Calculated properties

With HSE06, we obtain for the neutral C vacancy (Vac_C) (site 2 of 3) in titanium vanadium aluminum carbide (Ti4VAl2C3) (R3m) (40-atom cell) a density of states within about 0.4 eV of the Fermi energy of 0.320 states/eV per atom.

Calculations on VSnO4 (Cmmm) with PBEsol+U yield a maximum spin magnetic moment on a single atom of 1.048 Bohr magnetons.

Calculations on the (010) surface plane of scandium molybdenum boride (ScMoB2) (Amm2) (6.5 Å film) with r2SCAN yield a density of states within about 0.2 eV of the Fermi energy of 0.643 states/eV per atom.

With PBEsol, we obtain for Rh2NiGa3 (P4/mmm) a lowest zone-center optical phonon frequency (negative if imaginary) of 83.59 1/cm.

Calculations on the neutral In vacancy (V_In) (next to 1 Ga and 3 Se) in Ga2InTeSe2 (P1) (36-atom cell, from the pure elements) with r2SCAN+D3(BJ) yield an energy of formation of 2.9 eV.

Calculations on the neutral Hf vacancy (V_Hf) (11-fold site) in hafnium antimonide (Hf5Sb3) (Fmmm) (32-atom cell, Hf-rich) with PET-OMAD-S (machine-learned potential) yield an energy of formation of 1.8 eV.

Calculations on Mn substituting for Fe in BaFe2C2 (I4/mmm) (1 in 10) with SOGGA11 yield a density of states within about 0.4 eV of the Fermi energy of 0.802 states/eV per atom.

Calculations on TlBr (thallium bromide) (P63/mmc) with r2SCAN yield a cell length a of 4.546 Å and a unit-cell parameter c of 8.288 Å.